- Mg2InPN4 [Pmn21]: HSE06 calculated energy band gap 3.27 eV
- SrAu2As4 [Fddd]: HSE06 calculated energy band gap 0.12 eV